{"formula": "Ba2Ca2P3", "sg": "C2/m", "xc": "r2SCAN+rVV10", "calculated density [g cm⁻³]": 3.51, "energy relative to the most stable decomposition products [meV atom⁻¹]": 36, "atomization energy per atom [eV atom⁻¹]": 4.08}